Computed values

Formula; Case; Theory; Remark; Potential energy (relative to the slab at rest and the projectile far away) [eV]
(100)-oriented Si slab with a 2×1 reconstruction and every dimer atom singly terminated by H; one impact of a neutral 25 eV He atom, incident along the normal, on a line that passes 1.92 Å from Si 1.2 Å below the top and 0.14 Å from Si 2.5 Å below the top, slab at 0 K, at the moment of the greatest force on the projectile; PBEsol on r²SCAN geometries; "not checked against measurements; the pseudopotentials make the closest collision's repulsion too low; one trajectory, not a mean"; 21.76
graphite(0001) surface; one impact of a neutral 14 eV Ar atom, configuration of maximum force on the projectile, approach at 60° from perpendicular, extrapolated incoming path passing two first-layer C atoms at 1.62 and 0.99 Å, target temperature 0 K; RPBE on r²SCAN geometries; "not checked against measurements; one trajectory, not a mean"; 2.77